Calculated properties

crystal	symmetry	functional	result	measured
monoclinic lanthanum silver magnesium telluride LaAgMgTe3	P2_1/m	r2SCAN+rVV10	band gap pressure coefficient -40.9 meV/GPa; calculated bandgap volume deformation potential α_V 1.73 eV; calculated volume deformation potential of the minimum direct band gap 1.80 eV; bulk modulus 42.3 GPa	-
Cs2GaH3P4O14	P21/c	r2SCAN meta-GGA	band gap pressure coefficient 155 meV/GPa; calculated bandgap volume deformation potential α_V -4.47 eV; calculated volume deformation potential of the minimum direct band gap -4.47 eV; bulk modulus 28.8 GPa	-
tetragonal sodium silver fluoride NaAgF4	I4/mcm	r2SCAN meta-GGA	band gap pressure coefficient -29.3 meV/GPa; calculated bandgap volume deformation potential α_V 1.24 eV; calculated volume deformation potential of the minimum direct band gap 1.20 eV; bulk modulus 42.2 GPa	-
AsOBr	C2	r2SCAN+rVV10	band gap pressure coefficient -143 meV/GPa; calculated bandgap volume deformation potential α_V 1.82 eV; calculated volume deformation potential of the minimum direct band gap 1.82 eV; bulk modulus 12.7 GPa	-
orthorhombic GdAlO3 (gadolinium aluminate)	Imma	r2SCAN meta-GGA	band gap pressure coefficient 10.7 meV/GPa; calculated bandgap volume deformation potential α_V -2.22 eV; calculated volume deformation potential of the minimum direct band gap -2.43 eV; normalized volume derivative of the magnetic moment, (V/M)(dM/dV) 0.02; bulk modulus 206 GPa	GdAlO3 (perovskite, Pnma): bulk modulus 203 GPa (adiabatic aggregate value)
rhombohedral O6SbScZn2	R3	r2SCAN meta-GGA	band gap pressure coefficient 34.6 meV/GPa; calculated bandgap volume deformation potential α_V -6.48 eV; calculated volume deformation potential of the minimum direct band gap -6.46 eV; bulk modulus 187 GPa	-
SrMgNiF6	P-31c	r2SCAN+U	band gap pressure coefficient 9.0 meV/GPa; calculated bandgap volume deformation potential α_V -0.68 eV; calculated volume deformation potential of the minimum direct band gap -0.68 eV; normalized volume derivative of the magnetic moment, (V/M)(dM/dV) -0.01; bulk modulus 75.3 GPa	-
monoclinic CaAlSiN3 (CASN)	P2_1	r2SCAN meta-GGA	band gap pressure coefficient 2.4 meV/GPa; calculated bandgap volume deformation potential α_V -0.44 eV; calculated volume deformation potential of the minimum direct band gap -0.45 eV; bulk modulus 182 GPa	-
monoclinic PdBr2 (palladium bromide)	C2/c	r2SCAN+rVV10	band gap pressure coefficient -84.1 meV/GPa; calculated bandgap volume deformation potential α_V 1.28 eV; calculated volume deformation potential of the minimum direct band gap 0.82 eV; bulk modulus 15.2 GPa	-
tetragonal BiLaO2Te	I4mm	r2SCAN meta-GGA	band gap pressure coefficient 75.0 meV/GPa; calculated bandgap volume deformation potential α_V -5.30 eV; calculated volume deformation potential of the minimum direct band gap -5.43 eV; bulk modulus 70.6 GPa	-
Sr3CoRuO6	C2/c	r2SCAN+U	band gap pressure coefficient -14.4 meV/GPa; calculated bandgap volume deformation potential α_V 1.63 eV; calculated volume deformation potential of the minimum direct band gap 1.81 eV; normalized volume derivative of the magnetic moment, (V/M)(dM/dV) 0.03; bulk modulus 113 GPa	-
monoclinic barium chromium niobium sulfide Ba2CrNbS6	C2/m	r2SCAN meta-GGA	band gap pressure coefficient -25.0 meV/GPa; calculated bandgap volume deformation potential α_V 1.44 eV; calculated volume deformation potential of the minimum direct band gap 1.44 eV; normalized volume derivative of the magnetic moment, (V/M)(dM/dV) 0.38; bulk modulus 57.8 GPa	-
K4Na2TeO6	P21/c	r2SCAN meta-GGA	band gap pressure coefficient 109 meV/GPa; calculated bandgap volume deformation potential α_V -5.82 eV; calculated volume deformation potential of the minimum direct band gap -5.82 eV; bulk modulus 53.6 GPa	-
rhombohedral scandium indium selenide ScInSe2	R-3m	r2SCAN+rVV10	band gap pressure coefficient -114 meV/GPa; calculated bandgap volume deformation potential α_V 5.46 eV; calculated volume deformation potential of the minimum direct band gap 3.45 eV; bulk modulus 47.9 GPa	-
NiV(PO4)2	P21/m	r2SCAN+U	band gap pressure coefficient 10.9 meV/GPa; calculated bandgap volume deformation potential α_V -0.77 eV; calculated volume deformation potential of the minimum direct band gap -0.45 eV; normalized volume derivative of the magnetic moment, (V/M)(dM/dV) 0.04; bulk modulus 70.3 GPa	-
orthorhombic calcium lanthanum gallium oxide CaLaGa3O7	Cmm2	r2SCAN meta-GGA	band gap pressure coefficient 19.0 meV/GPa; calculated bandgap volume deformation potential α_V -2.04 eV; calculated volume deformation potential of the minimum direct band gap -2.04 eV; bulk modulus 108 GPa	-